Ag₂SnSe₂Te in Cmc2₁, No. 36, (010) facet, 11.3 Å film by DFT (LDA) → electron affinity 4.86 eV
IrCo5Al6 in C2/m, Ni substituting for Co (site 1 of 3), 1 in 15 by DFT (r2SCAN) (remark: doubtful: the cells may be in different spin or electronic states, so their differences needn't come from the stated change) → ΔE_sub -0.68 eV
manganese gallium germanide Mn₄GaGe₃ in R3, No. 146, neutral vacant germanium site (VGe), 32-atom cell by DFT-PBEsol → electronic density of states near the Fermi level (within about 0.4 eV) 0.819 states/eV per atom, spin polarization around the Fermi energy -2.26 %, net spin magnetisation per cell 27.93 Bohr magnetons, maximum local spin moment 2.376 Bohr magnetons
magnesium cadmium telluride MgCd₇Te₈ in Cm, No. 8, substitutional sulfur impurity at the tellurium site (STe) (site 3 of 8), 1 in 24 by MACE-MPA-0 (machine-learned potential) → ΔE_sub -0.14 eV
Cr-Mn-Ni compound CrMn₂Ni in P4/mmm, No. 123, substitutional tungsten impurity at the chromium site (WCr), 1 in 8 by DFT-PBEsol (remark: doubtful: the average over energy may be far from the value at the Fermi level itself, and can even change the other way) → spin polarization around the Fermi energy -26.42 %
Fe-Co-Ni compound FeCo₂Ni₂ in P-1, No. 2 by PET-OMat-S (machine-learned potential) → cell volume per atom 11.0 Å³/atom
hafnium nitride Hf₃N in P6₃22, No. 182, substitutional molybdenum impurity at the hafnium site (MoHf), 1 in 18 by optB88-vdW → electronic density of states near the Fermi level (within about 0.4 eV) 0.612 states/eV per atom
SiO₂ in Cmc2₁, No. 36, substitutional nitrogen impurity at the oxygen site (NO) (site 2 of 5), 1 in 16 by r2SCANh → calculated largest gap near EF 3.548 eV, calculated occupied-unoccupied gap 2.770 eV, net spin magnetisation per cell 1 Bohr magnetons, maximum local spin moment 0.620 Bohr magnetons [measured: undoped SiO2 (hexagonal, P3121): band gap = 8.9 eV (direct)]
Ta-Re-W compound Ta₂Re₃W₂ in Cm, No. 8 by hybrid DFT (HSE06) → cell volume per atom 15.8 Å³/atom
HfB12 in Fm-3m, C substituting for B, 2.08% C by r2SCAN+SOC → electronic density of states near the Fermi level (within about 0.4 eV) 0.091 states/eV per atom
In₅N₂As₂Sb in Cm, No. 8 by DFT-PBEsol → electronic density of states near the Fermi level (within about 0.2 eV) 0.132 states/eV per atom, Hill shear modulus 26.65 GPa, VRH Young's modulus 70.94 GPa, polycrystalline Poisson's ratio ν (Hill average) 0.331, Vickers hardness (empirical model) 4.024 GPa, longitudinal sound velocity vl (polycrystalline) 4.096 km/s
tin bismuth selenide SnBiSe in P3m1, No. 156, nanosheet, 1 layer by r2SCAN+rVV10 → cleavage energy 0.77 J m-2
CaRhGeSi₂ in I4mm, No. 107 by PBEsol+DMFT → largest screened d-shell local moment in the paramagnetic phase 0.056 Bohr magnetons, largest instantaneous d-shell moment m_inst 1.105 Bohr magnetons
radium cadmium antimonide RaCd₂Sb₂ in P-3m1, No. 164, (10-11) facet, 11.1 Å film by HISS+SOC → electron affinity 2.79 eV
calcium cobalt oxide Ca₅CoO₆ in C2/m, No. 12, neutral hydrogen interstitial (Hᵢ), 36-atom cell by GW (G0W0@r2SCAN) → calculated occupied-unoccupied gap 2.122 eV
Ni-In compound Ni₂In₃ in P-3m1, No. 164, substitutional ruthenium impurity at the nickel site (RuNi), 1 in 12 by DFT-PBEsol (remark: doubtful) → ΔE_sub 0.62 eV
Ag-Hg compound Ag₃Hg in Pm-3m, No. 221, substitutional tin impurity at the mercury site (SnHg), 1 in 8 by DFT (r2SCAN) → electronic density of states near the Fermi level (within about 0.4 eV) 0.261 states/eV per atom
Rh-Pt compound Rh₂Pt₃ in I4/mmm, No. 139 by HSE03 → calculated electronic band gap 0.00 eV
Zn₃S₂Se in P3m1, No. 156, (11-20) facet, 5.8 Å film by DFT (r2SCAN) → mean NN distance 2.297 Å, geometric slab thickness excluding atomic radii 4.351 Å, shortest interatomic distance d_min 2.251 Å
AuAg3 in C2/m by r2SCAN+D3(BJ) → cell volume per atom 16.9 Å³/atom
CoCu7 in P21/m by hybrid DFT (HSE06) → calculated electronic band gap 0.00 eV
In-Au-Sn compound In₂Au₂Sn in P-3m1, No. 164, (0001) facet, 12.8 Å film by hybrid DFT (HSE06) (remark: doubtful: it includes the strain energy of another functional's geometry) → surface formation energy 0.33 J m-2
yttrium scandium hafnium phosphide YScHf₂P₄ in P2/m, No. 10 by DFT (r2SCAN) → lattice parameter along the a axis 6.531 Å, b lattice parameter 3.777 Å, unit cell dimension c 6.590 Å
Ti-Nb compound Ti₁₃Nb₃ in Amm2, No. 38, substitutional molybdenum impurity at the titanium site (MoTi) (site 1 of 7), 1 in 26 by PET-OMAD-S (machine-learned potential) → ΔE_sub -0.24 eV